First-principles data

near-interface Si dangling bond with three C back-bonds at SiO2/4H-SiC(1-100), d = 0.3 Å into 4H-SiC from interface 1 / DFT-HSE06 (remark: one site in one model; this method failed its lab check) / ε(+1/0) − E_VBM, 4H-SiC: 1.57 eV / ε(0/-1) − E_VBM, 4H-SiC: 2.95 eV